Computed values

formula, case, method, remark, result
bare RuAl(110) surface, "surface Ru atom (bonded to 6 Al and 4 Ru, and to 2 Cl of the adsorbate; 0.1 Å above the adsorbate-free surface's top heavy atom) beside reacted PCl3 (split into P (on Al and Ru) and 3 × Cl (on Al and Ru)), surface coverage 1.00 nm⁻²", r²SCAN on r²SCAN+rVV10 geometries, other products may be lower, "net Bader charge of the ruthenium atom in the ground state -1.29 e; final-state Bader charge of Ru, including the core-hole charge -1.18 e"
single Ru atom on suspended h-BN monolayer with a tetravacancy centred on one N whose 6 edge atoms are substituted by O, at its landing site, r²SCAN+rVV10, -, "net Bader charge of Ru 0.23 e; Hirshfeld atomic spin moment, Ru 1.92 μ_B; net spin magnetization 2 μ_B; shortest Ru-N distance 2.19 Å; shortest Ru-B distance 2.22 Å"
bare Ru(0001) surface, "surface Ru atom (bonded to H and 9 Ru; level with the adsorbate-free surface's top heavy atom; one of 6 alike) beside reacted GeH4 (split into GeH (on Ru) and 3 × H (on Ru)), surface coverage 0.99 nm⁻²", r²SCAN on r²SCAN+rVV10 geometries, other products may be lower, "net Bader charge of the ruthenium atom in the ground state 0.02 e; final-state Bader charge of Ru, including the core-hole charge -0.26 e"
Ru-for-Pd substitution in amorphous Pd80Si20, mean value over the sites sampled, r²SCAN, a learned potential made the glass, net Bader charge of Ru -0.20 e; atoms-in-molecules (AIM) volume of Ru 15.8 Å3; μ(Ru) 0.6 μ_B; shortest interatomic distance from Ru 2.35 Å